orthorhombic Rb2CoO3 (Cmce)
functional: r2SCAN+U and HSE06
ωLO,max: 745 cm^-1